Simulation summary

When cubic Sc₃Al (space group Pm-3m) (in the Sc₃Sn lattice) is calculated with SevenNet-0 (machine-learned potential), the GH is 14.43 GPa, the VRH-averaged elastic modulus E is 39.52 GPa, the single-crystal elastic constant C11 is 64.39 GPa, the single-crystal elastic constant C12 is 43.41 GPa, the single-crystal elastic constant C44 is 17.87 GPa and the Poisson's ratio (Voigt–Reuss–Hill average) is 0.369. When trigonal HgGeTeO₆ (space group P312) is calculated with SevenNet-l3i5 (machine-learned potential), the GH is 32.32 GPa, the VRH-averaged elastic modulus E is 88.12 GPa, the single-crystal elastic constant C11 is 225.4 GPa, the single-crystal elastic constant C12 is 117.8 GPa, the single-crystal elastic constant C13 is 59.22 GPa and the single-crystal elastic constant C33 is 120.2 GPa. When cubic cobalt phosphoselenide (CoPSe) (space group P2₁3) is calculated with PBEsol, the GH is 120.1 GPa, the VRH-averaged elastic modulus E is 288.2 GPa, the single-crystal elastic constant C11 is 370.0 GPa, the single-crystal elastic constant C12 is 54.90 GPa and the single-crystal elastic constant C44 is 100.1 GPa. We ran PET-OMat-S (machine-learned potential) on La3Fe2Ge2 (space group Immm) and found that its GH is 22.89 GPa, its VRH-averaged elastic modulus E is 61.20 GPa, its Poisson's ratio (Voigt–Reuss–Hill average) is 0.337, its longitudinal acoustic velocity (polycrystalline average) is 3.716 km s⁻¹, its transverse acoustic velocity vT in polycrystalline form is 1.844 km s⁻¹ and its elastic Debye temperature θD is 214.4 K. We ran PET-OMat-S (machine-learned potential) on tetragonal SmCoGe (space group P4/nmm) and found that its GH is 35.02 GPa, its VRH-averaged elastic modulus E is 90.07 GPa, its single-crystal elastic constant C11 is 130.9 GPa, its single-crystal elastic constant C12 is 17.11 GPa, its single-crystal elastic constant C13 is 60.66 GPa and its single-crystal elastic constant C33 is 92.28 GPa. When trigonal BaOsFeO₆ (space group P-31m) is calculated with PET-OMat-S (machine-learned potential), the GH is 25.47 GPa, the VRH-averaged elastic modulus E is 67.56 GPa, the highest Γ-point phonon frequency of the simulation cell is 618.0 cm⁻¹, the energy relative to the ordered P312 structure is 184.9 meV atom⁻¹, the Poisson's ratio (Voigt–Reuss–Hill average) is 0.326 and the longitudinal acoustic velocity (polycrystalline average) is 4.132 km s⁻¹. We ran PET-MAD-S 1.6 (machine-learned potential) on orthorhombic PdSiS (space group Pca2₁) and found that its GH is 65.35 GPa, its VRH-averaged elastic modulus E is 165.8 GPa, its Poisson's ratio (Voigt–Reuss–Hill average) is 0.269, its longitudinal acoustic velocity (polycrystalline average) is 6.096 km s⁻¹, its transverse acoustic velocity vT in polycrystalline form is 3.428 km s⁻¹ and its elastic Debye temperature θD is 445.4 K. When monoclinic Co₁₀CuPd (space group Cm) is calculated with EAM (force field), the GH is 59.80 GPa, the VRH-averaged elastic modulus E is 161.4 GPa, the Poisson's ratio (Voigt–Reuss–Hill average) is 0.349, the longitudinal acoustic velocity (polycrystalline average) is 5.323 km s⁻¹, the transverse acoustic velocity vT in polycrystalline form is 2.562 km s⁻¹ and the elastic Debye temperature θD is 379.5 K. When tetragonal CoAg₆Al (space group P4/mmm) is calculated with PET-OMat-S (machine-learned potential), the GH is 26.51 GPa, the VRH-averaged elastic modulus E is 72.95 GPa, the highest Γ-point phonon frequency of the simulation cell is 190.3 cm⁻¹, the Poisson's ratio (Voigt–Reuss–Hill average) is 0.376, the longitudinal acoustic velocity (polycrystalline average) is 3.819 km s⁻¹ and the transverse acoustic velocity vT in polycrystalline form is 1.703 km s⁻¹. When monoclinic Ti₂CuAl (space group P2₁/m) is calculated with EAM (force field) (remark: doubtful: it relaxed to a cell whose proportions differ from the given one's by over 8%), the GH is 25.79 GPa, the VRH-averaged elastic modulus E is 69.29 GPa, the Poisson's ratio (Voigt–Reuss–Hill average) is 0.343, the longitudinal acoustic velocity (polycrystalline average) is 4.735 km s⁻¹, the transverse acoustic velocity vT in polycrystalline form is 2.312 km s⁻¹ and the elastic Debye temperature θD is 306.7 K. When rhombohedral YRhH₆ (space group R-3m) is calculated with PBEsol, the GH is 50.98 GPa, the VRH-averaged elastic modulus E is 127.2 GPa, the single-crystal elastic constant C11 is 172.8 GPa, the single-crystal elastic constant C12 is 47.06 GPa and the single-crystal elastic constant C13 is 48.25 GPa. When monoclinic lithium orthoniobate (Li₃NbO₄) (space group C2/m) is calculated with MACE-MPA-0+D3(BJ) (machine-learned potential), the GH is 58.45 GPa, the VRH-averaged elastic modulus E is 149.0 GPa, the Poisson's ratio (Voigt–Reuss–Hill average) is 0.275, the longitudinal acoustic velocity (polycrystalline average) is 6.910 km s⁻¹, the transverse acoustic velocity vT in polycrystalline form is 3.853 km s⁻¹ and the elastic Debye temperature θD is 605.8 K. We ran MACE-MPA-0 (machine-learned potential) on tetragonal Nb₂VW (space group P4/mmm) and found that its GH is 39.62 GPa, its VRH-averaged elastic modulus E is 111.3 GPa, its single-crystal elastic constant C11 is 330.8 GPa, its single-crystal elastic constant C12 is 123.9 GPa, its single-crystal elastic constant C13 is 127.1 GPa and its single-crystal elastic constant C33 is 341.3 GPa. When Hf2AgAs4 (space group P-4m2) is calculated with PET-MAD-S 1.6 (machine-learned potential), the GH is 37.85 GPa, the VRH-averaged elastic modulus E is 100.4 GPa, the single-crystal elastic constant C11 is 170.0 GPa, the single-crystal elastic constant C12 is 90.51 GPa, the single-crystal elastic constant C13 is 61.51 GPa and the single-crystal elastic constant C33 is 123.8 GPa. When Ir3Co4Ru (space group Cm) is calculated with PET-OMat-S (machine-learned potential), the GH is 141.4 GPa, the VRH-averaged elastic modulus E is 343.9 GPa, the Poisson's ratio (Voigt–Reuss–Hill average) is 0.216, the longitudinal acoustic velocity (polycrystalline average) is 5.083 km s⁻¹, the transverse acoustic velocity vT in polycrystalline form is 3.059 km s⁻¹ and the elastic Debye temperature θD is 433.4 K. When orthorhombic ZrAuSn (space group Pnma) is calculated with PET-OMAD-S (machine-learned potential), the GH is 41.07 GPa, the VRH-averaged elastic modulus E is 110.9 GPa, the Poisson's ratio (Voigt–Reuss–Hill average) is 0.350, the longitudinal acoustic velocity (polycrystalline average) is 3.985 km s⁻¹, the transverse acoustic velocity vT in polycrystalline form is 1.914 km s⁻¹ and the elastic Debye temperature θD is 235.7 K. When tetragonal Zr₂Sn (space group I4/mcm) is calculated with PET-OMat-S (machine-learned potential), the GH is 67.73 GPa, the VRH-averaged elastic modulus E is 167.8 GPa, the single-crystal elastic constant C11 is 189.6 GPa, the single-crystal elastic constant C12 is 60.69 GPa, the single-crystal elastic constant C13 is 65.58 GPa and the single-crystal elastic constant C33 is 202.8 GPa. When orthorhombic Ba₃CdO₄ (space group Cmmm) is calculated with MACE-MPA-0 (machine-learned potential), the GH is 25.92 GPa, the VRH-averaged elastic modulus E is 65.87 GPa, the Poisson's ratio (Voigt–Reuss–Hill average) is 0.271, the longitudinal acoustic velocity (polycrystalline average) is 3.694 km s⁻¹, the transverse acoustic velocity vT in polycrystalline form is 2.072 km s⁻¹ and the elastic Debye temperature θD is 251.9 K. When rhombohedral Al₆MoO₁₂ (space group R-3) is calculated with PET-OMAD-S (machine-learned potential), the GH is 116.9 GPa, the VRH-averaged elastic modulus E is 298.4 GPa, the single-crystal elastic constant C11 is 372.9 GPa, the single-crystal elastic constant C12 is 132.2 GPa, the single-crystal elastic constant C13 is 159.9 GPa and the single-crystal elastic constant C33 is 352.8 GPa. We ran SevenNet-0 (machine-learned potential) on ZrFe2B4 (space group Immm) and found that its GH is 67.20 GPa, its VRH-averaged elastic modulus E is 184.1 GPa, its Poisson's ratio (Voigt–Reuss–Hill average) is 0.370, its longitudinal acoustic velocity (polycrystalline average) is 7.166 km s⁻¹, its transverse acoustic velocity vT in polycrystalline form is 3.259 km s⁻¹ and its elastic Debye temperature θD is 521.5 K. When monoclinic Cu₃AsSSe₃ (space group Cm) is calculated with PET-OMat-S (machine-learned potential), the GH is 24.24 GPa, the VRH-averaged elastic modulus E is 64.81 GPa, the Poisson's ratio (Voigt–Reuss–Hill average) is 0.337, the longitudinal acoustic velocity (polycrystalline average) is 4.336 km s⁻¹, the transverse acoustic velocity vT in polycrystalline form is 2.150 km s⁻¹ and the elastic Debye temperature θD is 259.8 K. When tetragonal Cr₃FeCo₄ (space group I4/mmm) is calculated with MEAM (force field), the GH is 49.31 GPa, the VRH-averaged elastic modulus E is 136.8 GPa, the Poisson's ratio (Voigt–Reuss–Hill average) is 0.387, the longitudinal acoustic velocity (polycrystalline average) is 5.716 km s⁻¹, the transverse acoustic velocity vT in polycrystalline form is 2.453 km s⁻¹ and the elastic Debye temperature θD is 367.4 K. When monoclinic CdSr₂O₃ (space group C2/m) is calculated with MACE-MPA-0 (machine-learned potential), the GH is 45.00 GPa, the VRH-averaged elastic modulus E is 116.2 GPa, the highest Γ-point phonon frequency of the simulation cell is 419.1 cm⁻¹, the energy relative to the ordered Immm structure is 3.507 meV atom⁻¹, the Poisson's ratio (Voigt–Reuss–Hill average) is 0.291 and the longitudinal acoustic velocity (polycrystalline average) is 5.149 km s⁻¹. When hexagonal VCu₃ (space group P6₃/mmc) (in the VPd₃ lattice) is calculated with MACE-MPA-0 (machine-learned potential), the GH is 31.74 GPa, the VRH-averaged elastic modulus E is 78.99 GPa, the single-crystal elastic constant C11 is 95.89 GPa, the single-crystal elastic constant C12 is 40.86 GPa, the single-crystal elastic constant C13 is 17.63 GPa and the single-crystal elastic constant C33 is 119.0 GPa. When tetragonal Cs₂ZrBr₅Cl (space group I4mm) is calculated with PET-OMAD-S (machine-learned potential), the GH is 5.87 GPa, the VRH-averaged elastic modulus E is 14.91 GPa, the single-crystal elastic constant C11 is 19.42 GPa, the single-crystal elastic constant C12 is 4.90 GPa, the single-crystal elastic constant C13 is 8.04 GPa and the single-crystal elastic constant C33 is 16.66 GPa. We ran LDA on rhombohedral CaTiCl₆ (space group R-3) and found that its GH is 15.68 GPa, its VRH-averaged elastic modulus E is 41.05 GPa, its single-crystal elastic constant C11 is 58.33 GPa, its single-crystal elastic constant C12 is 22.07 GPa and its single-crystal elastic constant C13 is 26.14 GPa. When Li8SnPbO8 (space group Amm2) is calculated with MACE-MPA-0 (machine-learned potential), the GH is 40.61 GPa, the VRH-averaged elastic modulus E is 102.9 GPa, the Poisson's ratio (Voigt–Reuss–Hill average) is 0.267, the longitudinal acoustic velocity (polycrystalline average) is 5.534 km s⁻¹, the transverse acoustic velocity vT in polycrystalline form is 3.122 km s⁻¹ and the elastic Debye temperature θD is 461.0 K. We ran PET-MAD-S 1.6+D3(BJ) (machine-learned potential) on rhombohedral Ag₂TeI₆ (space group R-3) and found that its GH is 9.54 GPa, its VRH-averaged elastic modulus E is 24.28 GPa, its single-crystal elastic constant C11 is 33.17 GPa, its single-crystal elastic constant C12 is 12.87 GPa, its single-crystal elastic constant C13 is 10.06 GPa and its single-crystal elastic constant C33 is 28.58 GPa. When Ru9Al (space group P-6m2) is calculated with SevenNet-0 (machine-learned potential), the GH is 30.65 GPa, the VRH-averaged elastic modulus E is 88.58 GPa, the single-crystal elastic constant C11 is 313.6 GPa, the single-crystal elastic constant C12 is 267.8 GPa, the single-crystal elastic constant C13 is 218.9 GPa and the single-crystal elastic constant C33 is 369.1 GPa. When Mg2YSbO6 (space group R3) is calculated with PBEsol, the GH is 78.71 GPa, the VRH-averaged elastic modulus E is 200.1 GPa, the single-crystal elastic constant C11 is 264.6 GPa, the single-crystal elastic constant C12 is 112.6 GPa and the single-crystal elastic constant C13 is 86.25 GPa. When La3RhS2 (space group I4/mmm) is calculated with HSE06, the GH is 34.68 GPa, the VRH-averaged elastic modulus E is 89.94 GPa, the single-crystal elastic constant C11 is 99.73 GPa, the single-crystal elastic constant C12 is 60.11 GPa, the single-crystal elastic constant C13 is 47.92 GPa and the single-crystal elastic constant C33 is 159.6 GPa. When hexagonal Hf₄SnC₃ (space group P6₃/mmc) is calculated with PET-OMAD-S (machine-learned potential), the GH is 109.2 GPa, the VRH-averaged elastic modulus E is 268.7 GPa, the single-crystal elastic constant C11 is 317.2 GPa, the single-crystal elastic constant C12 is 93.99 GPa, the single-crystal elastic constant C13 is 97.78 GPa and the single-crystal elastic constant C33 is 286.1 GPa.